Computed values

Within PBEsol, ZnCd5O6 in Cm is found to have an average Cd-site bond length (5 nearest neighbors) of 2.271 Å.